Simulation summary

Sr4AgCu3 in Pmm2, #25, +0.5% uniaxial strain parallel to [100]; r2SCAN; density of states N(E) averaged over approximately EF ± 0.2 eV 0.539 states/eV per atom; strain energy Es -0.001 meV atom⁻¹; longitudinal stress in uniaxial tension (+) or compression (−) 0.137 GPa
TlPbGeO3F in P-6m2, #187; PBEsol; volume 19.5 Å³/atom